Ru(10-15): cyclo[CH(CH2CH3)CH2CH2CH2CH2CH2]* → cyclo[C(CH2CH3)CH2CH2CH2CH2CH2]* + H* by harmonic transition-state theory on RPBE//rev-vdW-DF2 (remark: the reactant is unbound in this method, so this means little) -> log10 of the rate constant of the forward reaction in s⁻¹ at 200 °C 3.8, log10 of the rate constant of the forward reaction in s⁻¹ at 300 °C 5.3, log10 of the rate constant of the forward reaction in s⁻¹ at 400 °C 6.4
the reaction Mo(CO)(NO)* → Mo(CO)* + NO* on Mo(110) by harmonic transition-state theory on r2SCAN+rVV10//rev-vdW-DF2 (remark: the same calculation in rev-vdW-DF2 missed its lab check on barriers; the saddle has no imaginary mode on a rigid slab; an earlier saddle may be higher) -> log10 of the rate constant of the forward reaction in s⁻¹ at 200 °C 4.0, log10 of the rate constant of the forward reaction in s⁻¹ at 300 °C 5.5, log10 of the rate constant of the forward reaction in s⁻¹ at 400 °C 6.6, log10 of the backward rate constant in site⁻¹ s⁻¹ at 300 °C and unit coverages 10.0